DFT results

Crystal; Symmetry; Theory; Result
ErPdGa; Pnma; r2SCAN meta-GGA; "4p orbital population per Ga atom (occupied states) 2.3; DOS-weighted average of E − E_F over occupied Ga 4p states -2.56 eV"
monoclinic Gd₃Si₂S₈At; C2/c, #15; r2SCAN meta-GGA; "5d orbital population per Gd atom (occupied states) 1.7; 4f orbital population per Gd atom (occupied states) 7.1; VBM-referenced center of mass of the occupied Gd 4f partial DOS -4.93 eV; 3p orbital population per Si atom (occupied states) 2.2; 3p orbital population per S atom (occupied states) 4.7; VBM-referenced center of mass of the occupied S 3p partial DOS -2.53 eV"
Ba6N3Br2Cl; C2/m; r2SCAN+rVV10; "3p orbital population per Cl atom (occupied states) 5.7; VBM-referenced center of mass of the occupied Cl 3p partial DOS -4.58 eV"
triclinic FeCoP₂O₇; P1, #1; r2SCAN+U; "2p orbital population per O atom (occupied states) 4.9; VBM-referenced center of mass of the occupied O 2p partial DOS -4.59 eV"
orthorhombic Cu₂Bi₅Cs₃S₁₀; Pnnm, #58; r2SCAN+rVV10; "5p orbital population per Cs atom (occupied states) 6.0; VBM-referenced center of mass of the occupied Cs 5p partial DOS -8.75 eV; 6s orbital population per Bi atom (occupied states) 2.0; VBM-referenced center of mass of the occupied Bi 6s partial DOS -10.65 eV; 6p orbital population per Bi atom (occupied states) 2.2; 3d orbital population per Cu atom (occupied states) 9.8"
Ag3VTe4; Pmn21; r2SCAN+rVV10; "5p orbital population per Te atom (occupied states) 4.6; VBM-referenced center of mass of the occupied Te 5p partial DOS -2.81 eV"
monoclinic Al(HPO₄)(H₂PO₄)·4H₂O; P2₁, #4; r2SCAN+rVV10; "2p orbital population per O atom (occupied states) 5.0; VBM-referenced center of mass of the occupied O 2p partial DOS -3.11 eV"
tetragonal Ag₃Pd₁₂Cr; P4/mmm, #123; r2SCAN meta-GGA; "3d orbital population per Cr atom (occupied states) 4.8; DOS-weighted average of E − E_F over occupied Cr 3d states -1.79 eV; 4d orbital population per Pd atom (occupied states) 9.3; DOS-weighted average of E − E_F over occupied Pd 4d states -2.40 eV; 4d orbital population per Ag atom (occupied states) 9.8; DOS-weighted average of E − E_F over occupied Ag 4d states -4.23 eV"
monoclinic Ir₂La₂Ge; C2/c, #15; r2SCAN meta-GGA; "5d orbital population per La atom (occupied states) 2.1; DOS-weighted average of E − E_F over occupied La 5d states -2.83 eV; 4f orbital population per La atom (occupied states) 0.2; DOS-weighted average of E − E_F over occupied La 4f states -2.15 eV; 5d orbital population per Ir atom (occupied states) 8.0; DOS-weighted average of E − E_F over occupied Ir 5d states -2.74 eV"
Pd3Pt4In; C2/m; r2SCAN meta-GGA; "5p orbital population per In atom (occupied states) 2.1; DOS-weighted average of E − E_F over occupied In 5p states -4.30 eV"
monoclinic Al₂K₃P₃; P2₁/m, #11; r2SCAN+rVV10; "3p orbital population per K atom (occupied states) 6.0; VBM-referenced center of mass of the occupied K 3p partial DOS -14.34 eV; 3p orbital population per Al atom (occupied states) 1.8; 3p orbital population per P atom (occupied states) 4.3; VBM-referenced center of mass of the occupied P 3p partial DOS -1.78 eV"
Y2ScMg; P4/mmm; r2SCAN meta-GGA; "4d orbital population per Y atom (occupied states) 2.3; DOS-weighted average of E − E_F over occupied Y 4d states -0.99 eV; 3d orbital population per Sc atom (occupied states) 1.7; DOS-weighted average of E − E_F over occupied Sc 3d states -0.73 eV"